First-principles data

Task: estimate the HSE06+D3(BJ) result for NbO2F [Cc].
Answer: maximum phonon frequency at Γ (simulation cell) 1038 cm⁻¹

Q: What does HISS give for Hg<sub>3</sub>ZnSe<sub>2</sub>Te<sub>2</sub> [#38] (on the lattice of Cd3ZnSe2Te2)?
A: The computed VBM–CBM gap is 0.54 eV.

Task: estimate the DFT-PBEsol result for TaCoIrAl [#47].
Answer: lowest optical-branch frequency at the BZ center (negative for an imaginary mode) 47.56 cm⁻¹

Q: What does PBEsol+DMFT give for CoCrF<sub>6</sub> [#148] (on the lattice of CoWF6)?
A: The maximum long-time d-shell magnetic moment in the paramagnetic phase is 3.876 Bohr magnetons and the largest instantaneous d-electron local moment is 3.892 Bohr magnetons.

Task: estimate the DFT-PBEsol result for Mg6AuZn [I4/mmm].
Answer: second-order elastic constant C<sub>33</sub> 47.83 GPa, second-order elastic constant C<sub>44</sub> 33.44 GPa, Poisson's ratio (Voigt–Reuss–Hill average) 0.348, longitudinal sound velocity v<sub>l</sub> (polycrystalline) 4.029 km s⁻¹, isotropic aggregate V<sub>S</sub> 1.944 km s⁻¹ and elastic-constant Debye temperature T<sub>D</sub> 240.1 K

Q: What does HSE06+D3(BJ) give for 2H-TaS2 [P63/mmc] (+3% biaxial strain in the (0001) plane)?
A: The near-Fermi-level density of states (DOS, window half-width ≈ 0.2 eV) is 0.675 states/eV per atom, the ΔE vs. the undeformed cell is 28.86 meV atom⁻¹ and the ⟨σ<sub>∥</sub>⟩ (tension positive) is 8.246 GPa.

Q: What does DFT-PBEsol give for TaCoAl<sub>5</sub> [#123] (remark: without LO-TO splitting)?
A: The highest phonon wavenumber at q = 0 (without LO–TO splitting) is 391 cm⁻¹.

Q: What does GW (G0W0 from PBE) give for CsHO [#36]?
A: The computed VBM–CBM gap is 5.94 eV.

Q: What does DFT (r2SCAN) give for Sc<sub>5</sub>Al<sub>2</sub>N<sub>7</sub> [#166]?
A: The volume per atom is 10.5 Å^3/atom.

Task: estimate the DFT-PBEsol result for MgAu2SiSe4 [I-42m].
Answer: volume per atom 24.4 Å^3/atom

Q: What does OFR2 give for SrMgAgSn<sub>2</sub> [#119]?
A: The enthalpy of formation is -0.46 eV atom⁻¹.

Task: estimate the PET-OMAD-S (machine-learned potential) result for La3Au3SbP2H3 [R3].
Answer: lowest optical-branch frequency at the BZ center (negative for an imaginary mode) 56.54 cm⁻¹